Simulation summary

According to PBEsol on r²SCAN geometries, Rh diffusion by exchange with a vacancy in VN (vanadium mononitride) [P-6m2] (on the N sublattice, in a pair with one N vacancy) (remark: not checked against measurements; may not be converged with the cell's size; the host rearranges differently round the pair and the lone vacancy) has a vacancy–solute binding energy, positive for attraction of 1.41 eV. At the PBEsol on r²SCAN geometries level, Be diffusion by exchange with a vacancy in Ru2Al3 [I4/mmm] (on the Al sublattice, in a pair with one Al vacancy) (remark: not checked against measurements) shows a vacancy–solute binding energy, positive for attraction of -0.03 eV. At the RPBE on r²SCAN geometries level, Au diffusion by exchange with a vacancy in IrSi (iridium monosilicide) [Pnma] (substitutional on the Si site, paired with a Si vacancy, b < a < c setting) (remark: not checked against measurements) shows a vacancy–solute binding energy, positive for attraction of 0.58 eV. At the PBEsol on r²SCAN geometries level, Li diffusion by exchange with a vacancy in Mo3Al [Pm-3n] (on the Mo sublattice, in a pair with one Mo vacancy) (remark: not checked against measurements) shows a vacancy–solute binding energy, positive for attraction of 0.76 eV. According to PBEsol on r²SCAN geometries, Y migration by the vacancy mechanism in ZrSi2 [Cmcm] (on Zr's site, paired with a vacancy of Zr, axes c < a < b) (remark: not checked against measurements) has a vacancy–solute binding energy, positive for attraction of -0.01 eV. At the RPBE on r²SCAN geometries level, Pd diffusion by exchange with a vacancy in W2C (tungsten semicarbide) [P-31m] (on the W sublattice, in a pair with one W vacancy) (remark: not checked against measurements) shows a vacancy–solute binding energy, positive for attraction of 0.25 eV. At the optB86b-vdW on r²SCAN geometries level, Ni migration by the vacancy mechanism in RuTi [Pm-3m] (on Ru's site, paired with a vacancy of Ru) (remark: not checked against measurements) shows a vacancy–solute binding energy, positive for attraction of 0.08 eV. At the PBEsol on r²SCAN geometries level, Fe diffusion by exchange with a vacancy in WSi2 (tungsten disilicide) [I4/mmm] (on the W sublattice, in a pair with one W vacancy) (remark: not checked against measurements; may not be converged with the cell's size) shows a vacancy–solute binding energy, positive for attraction of 0.14 eV.